DFT results

orthorhombic AlGaTi2 (Cmmm), under uniaxial strain of +1.5% in the [010] direction, other dimensions fixed by PET-OMat-S (machine-learned potential) => min. optical phonon freq. at Γ (imag. as negative) 123.5 cm⁻¹
wurtzite SiGe (P63mc) by MS2 => calculated VBM–CBM gap 0.81 eV; vs measured: Si0.5Ge0.5 (alloy, amorphous): optical gap = 1.45 eV (film, hydrogenated a-Si,Ge:H, about 50 at.% Ge, glow discharge, Tauc plot)